First-principles data

crystal  system  method  remark  absolute value of the shear surface stress τ_xy with x parallel to the 5.04 Å lattice vector [N/m]
isolated slab with 8 metal-atom layers built from bulk P42/nmc HfO2 in the (112) orientation  indexed on a 3.6 × 3.6 × 5.2 Å cell, with 1 HF taken up on each face per 36 Å² cell  r2SCAN+rVV10  not checked against measurements; it may have no barrier to the lower form; only metastable  0.77